Computed values

1. BaBi₂Sr₂ [P3̄m1, trigonal]: AFQMC cohesive energy 3.114 eV/atom